Computed values

RPA, on RPBE's structures predicts that the (001) surface of Y2RhGe [P21/m] has a RPA adsorption energy of CO of -1.39 eV. PBE0 gives Ba₃SrLa₈F₃₂ [P1, triclinic] a static relative permittivity of 15.